Compound & System & Theory & Remark & Zn 2p3/2 BE (vs. E$_{vac}$ of the adsorbate-free surface, one-point calibration to experiment) [eV] \\
\hline
(0001) face of wurtzite-structure ZnO after hydroxylation, carrying 5.6 OH bridges per nm² & surface Zn atom (bonded to 4 O; 1.2 Å below the adsorbate-free surface's top heavy atom) beside intact adsorbed H2S, adsorbed at an areal density of 0.92/nm² & r²SCAN ΔSCF on r²SCAN+rVV10 geometries & its lab check passed, but had no case like this; the slab has an unscreened polarization field; the slab's own field lowers the top's lines by roughly 0.2 eV against the substrate's; its calibration, in a metal, may not carry over; at best metastable, as a reacted form is lower; a bond of the surface opens & 1024.10 \\